{"compound": "hexagonal TiMoN2", "space_group": "#187", "method": "DFT (PBEsol)", "ΔEf [eV per atom]": -1.24}
{"compound": "rhombohedral Ag2Mg2CO", "space_group": "#160", "system": "P(C) defect, under -0.8% of biaxial strain in the (0001) plane (on the ordered crystal's own axes), 1 in 4", "method": "DFT (PBEsol)", "energy of substitution [eV]": -2.32}
{"compound": "orthorhombic RuIr3O8", "space_group": "#65", "system": "Ru(Ir) (q = 0) defect (site 1 of 2), 24-atom cell", "method": "DFT (PBE)", "average outward breathing displacement of the defect's nearest neighbours [Å]": -0.012, "greatest distance moved by any host atom [Å]": 0.014}
{"compound": "triclinic Si6Ge3CSn2", "space_group": "#1", "method": "DFT (PBE)", "remark": "doubtful: it includes the strain energy of another functional's geometry", "ΔEf [eV per atom]": 0.22}